formula, space group, theory, elastic constant C44 [GPa], elastic constant C55 [GPa], elastic constant C66 [GPa], elastic constant C15 [GPa], elastic constant C25 [GPa], elastic constant C35 [GPa]
Hf5N6Y, No. 12, DFT (r2SCAN), 195, 192, 165, -40.8, 41.0, 0.7